First-principles data

Ge_i at the Lomer dislocation in cubic Ge (germanium) [No. 227] (Burgers vector 1/2⟨110⟩, line along ⟨110⟩, glide plane (001), core structure: 5/7 ring, one defect per 16.1 Å of line) was studied in HSE06 on r2SCAN geometries (remark: the same calculation in r2SCAN missed its lab check in Si; an electronic state is unsure; the crystal between the cell's cores is strongly sheared), where its binding energy to the dislocation, positive if they attract, Fermi level 12% of the way up the gap, charge 0 at the core and +2 in the bulk equals 1.66 eV and its defect–dislocation interaction energy at defect charge q = 0, with attraction counted as positive equals 2.15 eV.
Interstitial Ta at the perfect 60° dislocation in Si [Fd-3m] (Burgers vector 1/2⟨110⟩, line along ⟨110⟩, glide plane (111), core structure: glide set, with a 5/7 ring and its core atoms paired along the line, one defect per 15.4 Å of line) was studied in HSE06 on r2SCAN geometries (remark: the same calculation in r2SCAN missed its lab check), where its Eb to the dislocation (Eb > 0 attractive), EF at midgap, q_core = +1, q_bulk = 0 equals 0.90 eV, its defect–dislocation interaction energy at defect charge q = +1, with attraction counted as positive equals 0.92 eV and its defect–dislocation interaction energy at defect charge q = 0, with attraction counted as positive equals 0.73 eV.
Ta on Ag's site at the 1/2⟨110⟩ edge dislocation in Ag [Fm-3m] (Burgers vector 1/2⟨110⟩, line along ⟨112⟩, glide plane (111), one defect per 9.9 Å of line) was studied in r2SCAN on PBEsol geometries (remark: this method missed its lab check; only the best place tried, as it's hardly bound or is repelled), where its defect–dislocation binding energy, positive for attraction equals -0.01 eV.
Within HSE06 on r2SCAN geometries, B substituting for Al at the As core of a 90° Shockley partial in cubic AlAs (aluminium arsenide) [No. 216] (Burgers vector 1/6⟨112⟩, line along ⟨110⟩, glide plane (111), core structure: glide set, with the double-period reconstruction, one defect per 16.1 Å of line) (remark: the same calculation in r2SCAN missed its lab check in Si) is found to have a binding energy to the dislocation (positive = attractive) at a Fermi level 0.77 eV above the VBM of 0.47 eV and a binding energy to the dislocation (positive = attractive) at a Fermi level 1.45 eV above the VBM of 0.93 eV.